Simulation summary

1. monoclinic Al(N3)Cl2 (space group No. 12): r2SCAN+rVV10 static dielectric constant 4.8
2. tetragonal Li2MgSiO4 (space group No. 82): a calculation of effective masses (r2SCAN on HSE06's structure, without spin-orbit coupling) lowest hole effective mass in any crystal direction 4.67 mₑ, maximum eigenvalue of the hole effective-mass tensor 7.19 mₑ, VB1–VB2 splitting at the VBM 0.45 eV, minimum CB to CB+1 separation ΔE_min around the CBM 1.58 eV, minimum VB1–VB2 splitting over states near the VBM 0.01 eV
3. AgSn5As3P (space group R3m): r2SCAN average C_abs/V of a small sphere in water (λ = 700–1350 nm) 3.2 μm² per μm³, average C_abs/V of a small sphere in water (λ = 400–700 nm) 7.7 μm² per μm³
4. rhombohedral Al3VO7 (space group No. 160): r2SCAN V/N 10.9 Å³/atom
5. monoclinic RbOH·H2O (space group No. 8): r2SCAN, for one domain at 0 K magnitude of the longitudinal piezoelectric coefficient d_33 along c 6.2 pC/N
6. orthorhombic NaBiTi2O6 (space group No. 25): r2SCAN ρ_calc 5.66 g/cc, formation energy with respect to competing phases 1 meV per atom, atomisation energy per atom 5.63 eV atom⁻¹; vs lab value: Na0.5Bi0.5TiO3 (alloy, rhombohedral perovskite, R3c): density 6.01 g/cm³ (ceramic, X-ray density, powder XRD Rietveld)
7. Ag4SeS (space group Amm2): a calculation of effective masses (r2SCAN on HSE06's structure, without spin-orbit coupling) average hole effective mass 0.55 mₑ, electron density-of-states effective mass 0.59 mₑ, minimum directional electron effective mass 0.32 mₑ, heaviest principal electron mass 0.60 mₑ, energy of the next band above the CBM at the same k-point, relative to the CBM 0.61 eV, valence-band DOS effective mass 0.74 mₑ
8. CsRbPt3Se4 (space group Fmm2), temperature: 300: Boltzmann equation in PET-MAD, on a structure that the potential relaxed and DFT didn't isotropic average of the lattice thermal conductivity κ_l at 300 K from MLP-based BTE calculations 1.00 W/mK, lattice thermal conductivity along the most conductive direction at 300 K from the Boltzmann transport equation with a machine-learned potential 1.53 W/mK, phonon thermal conductivity κ_ph in the direction where it is lowest, from the Boltzmann equation with an ML potential at 300 K 0.21 W/mK, MLIP-based Boltzmann-transport lattice thermal conductivity anisotropy (highest/lowest direction) at 300 K 7.41, Tr(κ_L)/3 of the isotope-pure crystal at 300 K from the phonon Boltzmann equation with an ML interatomic potential 1.00 W/mK, MLIP-BTE average phonon linewidth normalized by frequency at 300 K 2.8 %